Relaxed structures from a DFT study of interstitial Zn at the P core of the Lomer edge dislocation in GaP (F-43m)

They can include metastable forms and reference structures, such as a clean host or a free molecule. Learned potentials proposed many of the starting structures, and made any amorphous part.

The defect in the dipole's cell (Ga280P280Zn, charge -2), relaxed in r2SCAN:
561
Lattice="19.1433 -19.3605 -1.9294 19.1434 19.3605 1.9258 0 0 15.4207" pbc="T T T"
Ga 19.246 -17.286 0.008
P 21.247 -15.903 0.003
P 17.445 -15.847 0.007
Ga 19.673 -11.77 0.001
Ga 23.513 -11.786 0
Ga 15.915 -11.693 -0.001
Ga 12.145 -11.555 -0.006
P 17.823 -10.352 0
P 21.601 -10.383 0
P 25.5 -10.429 0.001
P 10.207 -10.295 -0.002
P 14.072 -10.295 -0.002
Ga 8.301 -6.443 -0.001
Ga 12.113 -6.442 -0.001
Ga 15.857 -6.337 -0.001
Ga 19.571 -6.236 -0.001
Ga 23.431 -6.205 -0.001
Ga 27.373 -6.073 0.01
Ga 31.329 -6.073 0.009
P 10.207 -5.18 0
P 6.471 -5.046 0
P 13.944 -5.046 0
P 17.63 -4.857 0
P 21.43 -4.834 0.002
P 25.305 -4.758 0.011
P 33.396 -4.758 0.011
P 29.351 -4.625 -0.015
Ga 9.003 -1.212 0
Ga 11.412 -1.212 0
Ga 5.39 -0.8 0.001
Ga 15.023 -0.8 -0.001
Ga 1.607 -0.722 0
Ga 18.807 -0.722 -0.001
Ga 22.55 -0.689 -0.002
Ga 36.151 -0.689 -0.003
Ga 26.248 -0.538 0.038
Ga 32.454 -0.537 0.038
Zn 29.351 -0.376 0.165
Ga 29.35 -2.566 1.264
P 18.848 -18.638 1.928
Ga 17.623 -14.499 1.935
Ga 21.433 -14.539 1.932
P 23.433 -13.184 1.929
P 19.575 -13.131 1.932
P 15.858 -13.004 1.935
Ga 10.207 -9.003 1.924
Ga 14.061 -9.002 1.926
Ga 17.819 -9.015 1.929
Ga 21.599 -8.995 1.929
Ga 25.497 -8.988 1.929
Ga 29.351 -8.981 1.922
P 8.278 -7.733 1.927
P 12.136 -7.733 1.927
P 15.935 -7.651 1.928
P 19.677 -7.602 1.929
P 23.519 -7.606 1.929
P 27.416 -7.52 1.934
Ga 10.207 -3.901 1.929
Ga 6.594 -3.742 1.931
Ga 13.82 -3.742 1.93
Ga 17.411 -3.503 1.931
Ga 21.187 -3.469 1.937
P 8.457 -2.445 1.93
P 11.957 -2.445 1.93
P 4.958 -2.136 1.928
P 15.455 -2.135 1.927
P 19.202 -2.067 1.926
P 22.992 -2.03 1.922
P 35.71 -2.03 1.921
P 26.846 -1.884 1.908
P 31.856 -1.884 1.907
Ga 7.888 1.839 1.931
Ga 12.526 1.839 1.93
Ga 3.94 2.022 1.933
Ga 16.475 2.022 1.932
Ga 20.312 2.074 1.936
Ga 24.078 2.143 1.935
Ga 34.624 2.143 1.934
Ga 27.636 2.502 1.903
Ga 31.066 2.502 1.902
P 10.207 3.005 1.931
P 6.029 3.345 1.93
P 14.385 3.345 1.93
P 18.311 3.457 1.931
P 22.113 3.513 1.934
P 25.712 3.755 1.945
P 32.989 3.756 1.944
P 29.351 4.001 1.886
Ga 8.277 7.448 1.929
Ga 12.137 7.448 1.928
Ga 16.045 7.574 1.929
Ga 19.885 7.59 1.929
Ga 23.643 7.667 1.926
Ga 27.413 7.805 1.921
P 10.207 8.918 1.929
P 14.057 8.932 1.93
P 17.956 8.977 1.929
P 21.735 9.009 1.927
P 25.485 9.065 1.925
Ga 23.701 13.024 1.926
Ga 19.987 13.124 1.927
Ga 16.127 13.155 1.928
P 18.127 14.526 1.93
P 21.927 14.504 1.928
Ga 25.061 -3.368 1.954
Ga 33.64 -3.368 1.954
P 29.351 -4.524 3.682
Ga 12.139 -11.559 3.843
Ga 27.447 -6.026 3.842
Ga 31.254 -6.026 3.842
Ga 35.935 -0.664 3.849
Ga 26.669 -0.58 3.838
Ga 32.033 -0.58 3.837
P 28.222 1.236 3.835
P 30.48 1.237 3.835
Ga 29.351 5.278 3.802
P 27.425 6.515 3.842
P 31.277 6.516 3.841
Ga 19.202 -17.297 3.858
P 17.4 -15.861 3.859
P 21.216 -15.912 3.856
Ga 19.671 -11.769 3.86
Ga 23.511 -11.786 3.856
Ga 15.915 -11.688 3.861
P 21.6 -10.383 3.858
P 25.5 -10.43 3.854
P 10.207 -10.293 3.852
P 14.067 -10.297 3.852
P 17.823 -10.349 3.86
Ga 8.301 -6.445 3.857
Ga 12.113 -6.444 3.857
Ga 15.856 -6.339 3.859
Ga 19.572 -6.237 3.86
Ga 23.437 -6.209 3.863
P 10.207 -5.181 3.857
P 6.471 -5.048 3.859
P 13.943 -5.048 3.858
P 17.63 -4.859 3.858
P 21.434 -4.84 3.86
P 25.319 -4.777 3.858
P 33.382 -4.778 3.858
Ga 8.999 -1.204 3.857
Ga 11.415 -1.204 3.857
Ga 5.354 -0.797 3.857
Ga 15.06 -0.797 3.856
Ga 1.517 -0.715 3.858
Ga 18.897 -0.715 3.856
Ga 22.766 -0.665 3.85
P 7.448 0.517 3.856
P 12.966 0.517 3.856
P 3.562 0.671 3.857
P 16.852 0.671 3.856
P 20.709 0.722 3.855
P 24.573 0.81 3.859
P 34.129 0.811 3.858
Ga 10.207 4.476 3.859
Ga 6.176 4.731 3.859
Ga 14.239 4.731 3.858
Ga 18.125 4.821 3.86
Ga 21.935 4.861 3.862
Ga 25.63 5.071 3.857
Ga 33.072 5.071 3.856
P 8.258 5.998 3.858
P 12.156 5.998 3.857
P 16.125 6.176 3.858
P 19.983 6.229 3.86
P 23.7 6.356 3.862
Ga 21.739 10.346 3.856
Ga 14.061 10.373 3.858
Ga 17.959 10.365 3.857
Ga 25.497 10.358 3.853
P 23.622 11.709 3.855
P 12.142 11.841 3.863
P 16.039 11.754 3.858
P 19.88 11.758 3.857
Ga 18.371 15.892 3.865
Ga 22.146 15.858 3.859
P 20.356 17.294 3.854
Ga 29.351 -3.271 5.686
P 18.815 -18.647 5.782
Ga 17.604 -14.51 5.786
Ga 21.42 -14.545 5.783
P 23.424 -13.188 5.782
P 19.56 -13.139 5.784
P 15.837 -13.019 5.782
Ga 10.207 -9.006 5.784
Ga 14.056 -9.008 5.784
Ga 17.821 -9.011 5.786
Ga 21.6 -8.996 5.786
Ga 25.499 -8.989 5.778
Ga 29.351 -8.983 5.778
P 8.279 -7.735 5.785
P 12.135 -7.735 5.784
P 15.932 -7.656 5.785
P 19.679 -7.602 5.787
P 23.52 -7.611 5.788
P 27.418 -7.52 5.761
Ga 10.207 -3.898 5.784
Ga 6.584 -3.735 5.784
Ga 13.831 -3.735 5.784
Ga 17.446 -3.496 5.783
Ga 21.262 -3.455 5.78
Ga 25.203 -3.366 5.769
Ga 33.498 -3.366 5.769
P 8.453 -2.442 5.784
P 11.96 -2.443 5.784
P 4.935 -2.138 5.784
P 15.478 -2.137 5.782
P 19.255 -2.069 5.781
P 23.11 -2.03 5.777
P 35.591 -2.03 5.775
P 27.122 -1.929 5.761
P 31.579 -1.929 5.76
Ga 7.875 1.837 5.785
Ga 12.539 1.837 5.784
Ga 3.914 2.018 5.786
Ga 16.5 2.018 5.785
Ga 20.356 2.063 5.785
Ga 24.135 2.122 5.786
Ga 34.567 2.122 5.785
Ga 27.703 2.529 5.755
Ga 30.999 2.53 5.755
P 10.207 3.001 5.784
P 6.013 3.341 5.784
P 14.401 3.341 5.784
P 18.341 3.448 5.784
P 22.158 3.499 5.787
P 25.755 3.74 5.778
P 32.947 3.741 5.777
P 29.351 4.082 5.766
Ga 8.278 7.45 5.784
Ga 12.136 7.45 5.784
Ga 16.046 7.574 5.785
Ga 19.887 7.591 5.787
Ga 23.643 7.673 5.787
Ga 27.419 7.802 5.769
P 10.207 8.921 5.781
P 14.058 8.93 5.783
P 17.957 8.977 5.786
P 21.735 9.012 5.787
P 25.49 9.063 5.779
Ga 23.702 13.021 5.786
Ga 19.986 13.123 5.788
Ga 16.121 13.152 5.792
P 18.123 14.521 5.788
P 21.927 14.501 5.785
Ga 19.194 -17.301 7.709
P 17.388 -15.87 7.71
P 21.211 -15.915 7.709
Ga 19.671 -11.771 7.708
Ga 23.512 -11.787 7.707
Ga 15.913 -11.69 7.706
Ga 12.138 -11.561 7.721
P 17.821 -10.352 7.708
P 21.6 -10.386 7.709
P 25.501 -10.43 7.705
P 10.207 -10.294 7.714
P 14.066 -10.3 7.714
Ga 8.299 -6.442 7.711
Ga 12.114 -6.441 7.711
Ga 15.862 -6.334 7.71
Ga 19.584 -6.228 7.711
Ga 23.446 -6.199 7.709
Ga 27.384 -6.1 7.697
Ga 31.318 -6.1 7.697
P 10.207 -5.18 7.711
P 6.467 -5.045 7.711
P 13.947 -5.046 7.711
P 17.641 -4.855 7.71
P 21.452 -4.829 7.71
P 25.341 -4.76 7.706
P 33.36 -4.761 7.705
P 29.351 -4.629 7.683
Ga 8.997 -1.201 7.711
Ga 11.417 -1.201 7.711
Ga 5.34 -0.798 7.711
Ga 15.074 -0.797 7.71
Ga 1.49 -0.718 7.712
Ga 18.924 -0.718 7.71
Ga 22.811 -0.673 7.707
Ga 35.891 -0.673 7.706
Ga 26.769 -0.595 7.694
Ga 31.933 -0.595 7.694
P 7.439 0.514 7.711
P 12.975 0.515 7.71
P 3.543 0.666 7.712
P 16.871 0.667 7.71
P 20.742 0.713 7.71
P 24.632 0.782 7.707
P 34.069 0.783 7.706
P 28.229 1.27 7.703
P 30.473 1.271 7.702
Ga 10.207 4.474 7.711
Ga 6.17 4.729 7.711
Ga 14.245 4.729 7.711
Ga 18.138 4.815 7.711
Ga 21.954 4.85 7.714
Ga 25.659 5.055 7.707
Ga 33.042 5.056 7.706
Ga 29.351 5.319 7.703
P 8.255 5.995 7.71
P 12.159 5.995 7.71
P 16.133 6.172 7.71
P 19.998 6.221 7.712
P 23.721 6.341 7.709
P 27.421 6.534 7.708
P 31.281 6.535 7.707
Ga 21.737 10.35 7.713
Ga 14.058 10.371 7.707
Ga 17.958 10.364 7.715
Ga 25.502 10.353 7.711
P 16.038 11.749 7.716
P 23.626 11.705 7.712
P 12.14 11.84 7.691
P 19.878 11.759 7.715
Ga 18.296 15.906 7.708
Ga 22.111 15.865 7.71
P 20.302 17.292 7.709
P 18.83 -18.644 9.639
Ga 17.621 -14.502 9.629
Ga 21.431 -14.541 9.632
P 23.432 -13.186 9.633
P 19.573 -13.134 9.632
P 15.856 -13.007 9.631
Ga 10.207 -9.003 9.641
Ga 14.061 -9.002 9.638
Ga 17.82 -9.016 9.636
Ga 21.6 -8.996 9.635
Ga 25.492 -8.999 9.635
Ga 29.351 -8.998 9.635
P 8.277 -7.734 9.639
P 12.137 -7.733 9.638
P 15.937 -7.652 9.636
P 19.68 -7.603 9.634
P 23.523 -7.607 9.634
P 27.417 -7.531 9.636
Ga 10.207 -3.897 9.638
Ga 6.582 -3.734 9.638
Ga 13.832 -3.735 9.637
Ga 17.45 -3.496 9.637
Ga 21.269 -3.455 9.637
Ga 25.211 -3.369 9.636
Ga 33.49 -3.369 9.636
Ga 29.351 -3.21 9.615
P 8.453 -2.442 9.637
P 11.961 -2.443 9.638
P 4.932 -2.138 9.639
P 15.481 -2.138 9.638
P 19.261 -2.07 9.638
P 23.12 -2.031 9.64
P 35.581 -2.031 9.639
P 27.132 -1.924 9.64
P 31.569 -1.924 9.64
Ga 7.873 1.836 9.637
Ga 12.541 1.836 9.637
Ga 3.91 2.016 9.638
Ga 16.505 2.016 9.637
Ga 20.364 2.06 9.637
Ga 24.154 2.107 9.638
Ga 34.548 2.107 9.636
Ga 27.703 2.536 9.643
Ga 30.999 2.536 9.643
P 10.207 3 9.637
P 6.01 3.34 9.638
P 14.404 3.339 9.637
P 18.347 3.446 9.637
P 22.17 3.49 9.638
P 25.755 3.743 9.638
P 32.947 3.743 9.637
P 29.351 4.087 9.643
Ga 8.277 7.447 9.636
Ga 12.137 7.447 9.636
Ga 16.046 7.573 9.636
Ga 19.887 7.589 9.636
Ga 23.645 7.67 9.632
Ga 27.42 7.799 9.648
P 10.207 8.917 9.634
P 14.057 8.93 9.634
P 17.958 8.973 9.638
P 21.737 9.008 9.635
P 25.492 9.061 9.64
Ga 23.696 13.026 9.637
Ga 19.974 13.132 9.639
Ga 16.112 13.161 9.637
P 18.105 14.532 9.638
P 21.916 14.505 9.637
Ga 19.242 -17.288 11.556
P 21.244 -15.904 11.56
P 17.442 -15.848 11.555
Ga 19.672 -11.771 11.562
Ga 23.511 -11.789 11.563
Ga 15.914 -11.694 11.565
Ga 12.145 -11.556 11.57
P 17.822 -10.353 11.564
P 21.601 -10.385 11.562
P 25.499 -10.433 11.563
P 10.207 -10.295 11.567
P 14.072 -10.296 11.565
Ga 8.3 -6.442 11.565
Ga 12.114 -6.442 11.565
Ga 15.861 -6.336 11.563
Ga 19.576 -6.236 11.561
Ga 23.437 -6.207 11.562
Ga 27.378 -6.089 11.568
Ga 31.323 -6.089 11.568
P 10.207 -5.18 11.565
P 6.468 -5.047 11.563
P 13.946 -5.047 11.563
P 17.637 -4.858 11.563
P 21.442 -4.838 11.56
P 25.327 -4.766 11.565
P 33.374 -4.766 11.565
P 29.351 -4.608 11.555
Ga 8.998 -1.202 11.565
Ga 11.416 -1.203 11.565
Ga 5.346 -0.798 11.566
Ga 15.067 -0.798 11.565
Ga 1.503 -0.718 11.568
Ga 18.912 -0.718 11.567
Ga 22.793 -0.672 11.573
Ga 35.909 -0.671 11.571
Ga 26.741 -0.592 11.589
Ga 31.96 -0.592 11.589
P 7.443 0.516 11.566
P 12.97 0.516 11.565
P 3.552 0.668 11.567
P 16.862 0.668 11.565
P 20.727 0.716 11.566
P 24.611 0.788 11.571
P 34.091 0.789 11.569
P 28.227 1.258 11.571
P 30.475 1.258 11.571
Ga 10.207 4.475 11.562
Ga 6.175 4.73 11.563
Ga 14.239 4.73 11.563
Ga 18.127 4.819 11.56
Ga 21.938 4.858 11.557
Ga 25.633 5.069 11.563
Ga 33.069 5.069 11.562
Ga 29.351 5.275 11.614
P 8.258 5.996 11.563
P 12.156 5.996 11.563
P 16.126 6.174 11.562
P 19.985 6.226 11.56
P 23.702 6.353 11.557
P 27.426 6.514 11.576
P 31.275 6.514 11.575
Ga 21.738 10.345 11.563
Ga 14.066 10.361 11.564
Ga 17.957 10.364 11.564
Ga 25.496 10.358 11.565
P 23.621 11.708 11.563
P 12.141 11.829 11.566
P 16.035 11.753 11.563
P 19.878 11.757 11.562
Ga 18.289 15.906 11.566
Ga 22.107 15.865 11.564
P 20.296 17.291 11.566
P 18.977 -18.631 13.492
Ga 17.623 -14.5 13.491
Ga 21.434 -14.54 13.492
P 23.434 -13.184 13.492
P 19.576 -13.132 13.492
P 15.849 -13.016 13.493
Ga 10.207 -9.002 13.493
Ga 14.062 -9.002 13.492
Ga 17.82 -9.015 13.492
Ga 21.598 -8.997 13.491
Ga 25.491 -8.997 13.491
Ga 29.351 -8.989 13.495
P 8.277 -7.734 13.493
P 12.137 -7.733 13.492
P 15.936 -7.651 13.491
P 19.678 -7.603 13.491
P 23.518 -7.608 13.491
P 27.412 -7.526 13.498
Ga 10.207 -3.9 13.492
Ga 6.588 -3.74 13.491
Ga 13.827 -3.74 13.49
Ga 17.431 -3.501 13.49
Ga 21.233 -3.468 13.489
Ga 25.168 -3.37 13.496
Ga 33.533 -3.37 13.496
Ga 29.351 -3.179 13.517
P 8.454 -2.444 13.491
P 11.96 -2.445 13.491
P 4.946 -2.137 13.495
P 15.467 -2.136 13.494
P 19.231 -2.069 13.496
P 23.06 -2.033 13.502
P 35.64 -2.033 13.501
P 27.03 -1.888 13.547
P 31.671 -1.888 13.546
Ga 7.887 1.839 13.491
Ga 12.527 1.839 13.49
Ga 3.938 2.021 13.489
Ga 16.477 2.021 13.488
Ga 20.316 2.073 13.483
Ga 24.082 2.141 13.479
Ga 34.62 2.142 13.478
Ga 27.639 2.5 13.518
Ga 31.063 2.5 13.518
P 10.207 3.004 13.49
P 6.028 3.344 13.491
P 14.386 3.344 13.491
P 18.314 3.456 13.489
P 22.116 3.512 13.483
P 25.716 3.754 13.475
P 32.986 3.754 13.475
P 29.351 4 13.532
Ga 8.277 7.445 13.493
Ga 12.137 7.445 13.493
Ga 16.047 7.571 13.491
Ga 19.886 7.589 13.49
Ga 23.644 7.666 13.492
Ga 27.413 7.804 13.496
P 10.207 8.917 13.495
P 14.058 8.927 13.492
P 17.957 8.975 13.491
P 21.736 9.008 13.491
P 25.486 9.064 13.492
Ga 23.697 13.024 13.49
Ga 19.981 13.124 13.489
Ga 16.121 13.154 13.491
P 18.116 14.523 13.489
P 21.92 14.502 13.49
P 7.469 0.52 15.421
P 12.945 0.52 15.421
P 3.615 0.675 15.422
P 16.799 0.675 15.42
P 20.58 0.73 15.419
P 24.265 0.802 15.413
P 34.437 0.802 15.411
P 27.688 1.208 15.421
P 31.014 1.208 15.421
Ga 10.207 4.475 15.421
Ga 6.177 4.73 15.421
Ga 14.238 4.73 15.421
Ga 18.124 4.821 15.42
Ga 21.936 4.86 15.419
Ga 25.641 5.051 15.42
Ga 33.06 5.051 15.42
Ga 29.351 5.295 15.42
P 8.259 5.997 15.421
P 12.156 5.996 15.421
P 16.123 6.176 15.421
P 19.982 6.228 15.42
P 23.709 6.344 15.419
P 27.419 6.518 15.419
P 31.282 6.518 15.418
Ga 21.738 10.345 15.419
Ga 14.067 10.364 15.42
Ga 17.96 10.363 15.419
Ga 25.496 10.359 15.418
P 23.621 11.709 15.418
P 12.146 11.835 15.427
P 16.04 11.752 15.42
P 19.88 11.758 15.418
Ga 18.325 15.893 15.417
Ga 22.126 15.859 15.418
P 20.326 17.292 15.424
